Computed values

Ag$_{4}$Br$_{2}$I$_{3}$Cl$_{3}$ in Cm by DFT (LDA) (remark: doubtful: it includes the strain energy of another functional's geometry) => energy of mixing from Ag2BrCl3 and Ag2BrI3 in the Pm structure -3.098 meV/atom